Calculated properties

| compound | symmetry | system | method | result | lab value |
|---|---|---|---|---|---|
| AlGeTe | R3̄m | - | evGW0 from r2SCAN | smallest direct gap from eigenvalue self-consistent GW0 1.46 eV | - |
| MgIn2Se4 | Fd-3m | - | r2SCAN+rVV10 | magnetic moment 0.00 μ_B/atom | - |
| Na2CuIn2 | R-3m | (01-18) surface | r²SCAN | work function Φ 2.95 eV | - |
| Al2S3 | R-3c | - | HSE06 | calculated direct band gap 3.69 eV | Al2S3 (P61): band gap = 4.1 eV |
| HfBr₂F₂ | P4/mmm | - | r2SCAN+D3 | exfoliation energy (E_exf) 9.2 meV/Å² | - |
| CaCrO4 | I41/amd | (100) surface | band alignment in G0W0 (on r2SCAN's bands) | IP (G0W0) 8.99 eV; G0W0 electron affinity of the most stable surface 4.26 eV | - |
| Sc3Se2S | Immm | - | r²SCAN | V/N 19.5 A^3/atom | - |
| Y₂Sc₂Ge₂O | I4/mmm | - | r²SCAN | V/N 19.8 A^3/atom | - |
| Y4TeS2 | Cmcm | - | r²SCAN | elongation of the Wulff polyhedron 1.06; flatness of the minimum-surface-energy crystal shape 1.05; Wulff area fraction of the main facet family 46 %; mean specific surface energy of the Wulff polyhedron 0.795 J/m²; 5 nm particle formation energy -1.546 eV/atom; particle sphericity from the Wulff construction 0.91 | - |
| Be₂GeSiN₄ | Pmn2₁ | - | HSE06 with spin-orbit coupling where it matters, over all directions | me* 0.40 mₑ | - |
| BaCu₆Ge₂S₈ | Pbcm | - | HSE06 | heat of formation -0.67 eV/atom | - |
| BaAu₂Se₂ | I4₁/amd | - | r²SCAN | V/N 29.9 A^3/atom | - |